| Formula | Space group | Case | Theory | Remark | Result |
|---|---|---|---|---|---|
| PdPtCl<sub>4</sub> | Pc, #7 | - | DFT (PBEsol) | without LO-TO splitting | maximum zone-center phonon frequency (no LO-TO splitting) 361 1/cm |
| Li<sub>2</sub>MgSb<sub>2</sub>O<sub>7</sub> | I4/mmm, #139 | pressure: 3 GPa | PET-OMAD-S+D3(BJ) (machine-learned potential) | - | cell volume per atom 10.9 Å³/atom |